Computed values

Task: estimate the hybrid DFT (HSE06) result for CaN2Sn in I-42d, no. 122 (remark: doubtful: the cell is unstable against strain in DFT).
Answer: bulk modulus 90 GPa

Q: What does DFT (PBEsol) give for Sr2AuN in R3m?
A: The bulk modulus is 49 GPa.

Task: estimate the DFT (PBEsol) result for As4BNSb4 in I-4, no. 82.
Answer: bulk modulus 56 GPa

Task: estimate the DFT (PBEsol) result for AlLi2LuO4 in I-42m, no. 121.
Answer: bulk modulus 104 GPa

Task: estimate the DFT (PBEsol) result for Ge3HfMg2O10 in Cm, no. 8.
Answer: bulk modulus 163 GPa

Q: What does PET-OMAD-S (machine-learned potential) give for BiK2S3SeY in Pm, no. 6?
A: The bulk modulus is 40 GPa.

Q: What does SevenNet-l3i5 (machine-learned potential) give for Si2TaTi3 in Cmmm, no. 65?
A: The bulk modulus is 140 GPa.

Q: What does DFT (PBEsol) give for InPd6Ta in P4/mmm, no. 123?
A: The bulk modulus is 199 GPa.

Task: estimate the DFT (PBEsol) result for CaCu2 in Imma, no. 74.
Answer: bulk modulus 67 GPa

Task: estimate the PET-MAD-S 1.6 (machine-learned potential) result for Ca2CdF2Se2 in P-4m2, no. 115.
Answer: bulk modulus 59 GPa

Q: What does PET-OMat-S (machine-learned potential) give for In4PAsSb2 in P3m1?
A: The bulk modulus is 42 GPa.

Q: What does PET-MAD-S 1.6 (machine-learned potential) give for Hf4RhCd in P4/mmm?
A: The bulk modulus is 114 GPa.

Task: estimate the MACE-MPA-0 (machine-learned potential) result for Ga2Ir2La in I4/mmm, no. 139.
Answer: bulk modulus 106 GPa

Q: What does DFT (r2SCAN) give for Sc2AlN3 in P2/m?
A: The bulk modulus is 223 GPa.

Q: What does DFT (PBEsol) give for BeMg2Se3 in Cc, no. 9?
A: The bulk modulus is 56 GPa.

Task: estimate the SG4 result for FeHfNb in Imma, no. 74.
Answer: bulk modulus 183 GPa